Task: estimate the HSE06 hybrid DFT result for interstitial O near the a-La2O3/a-SiO2 interface (1.8 Å from interface 1 in a-La2O3, bonded to 4 La for q = +2 and to 4 La for q = -2) (remark: one site in one model; a metastable level; the defect moves or rebonds away from this site; not converged with the cell's size; this method missed its lab check).
Answer: transition level above valence band of amorphous La2O3 (+1/0) 0.83 eV, transition level below conduction band of amorphous La2O3 (+1/0) 3.90 eV, transition level above valence band of amorphous SiO2 (+1/0) 2.91 eV and transition level below conduction band of amorphous SiO2 (+1/0) 4.56 eV

Q: What does r2SCAN meta-GGA give for missing O atom near the interface of amorphous La2O3 with amorphous HfO2 (d = 3.2 Å from interface 1 into a-HfO2, local coordination 4 × Hf) (remark: one site in one model; a metastable level in HSE06; the same calculation in HSE06 missed its lab check)?
A: The transition level above valence band of amorphous La2O3 (+1/0) is 2.71 eV.